Computed values

Formula  Method  r(C···H) of the scissile bond in the transition structure [Å]  Transition-state H–O distance for the bond being formed [Å]  Magnitude of the TS imaginary frequency with the slab atoms held fixed [cm-1]  q_Bader(ads) at the TS [e]  ZPE correction to E_a,fwd [eV]
the reaction cyclo[CH(O)CH2CH2CHCHCH]* + O* → cyclo[CH(O)CH2CHCHCHCH]* + OH* on Ru(10-15)  rev-vdW-DF2  1.44  1.15  1127  -1.28  -0.16